Simulation summary

crystal	system	method	isotropic ¹⁴N hyperfine coupling a [MHz]	axial ¹⁴N hyperfine coupling b (A∥ = a + 2b) [MHz]	quadrupole coupling eQVzz/h of ¹⁴N [MHz]	net spin on the atom (in its Voronoi cell) [electrons]
AlN	substitutional carbon impurity at the nitrogen site, charge +1, spin 1, about C1 symmetry, nucleus: N with 4 Al at 1.85 to 1.92 Å, 3.14 Å from the atom with the most spin, mean of 2 alike	DD-PBE0 on HSE06 geometries	1.83	1.54	0.38	0.052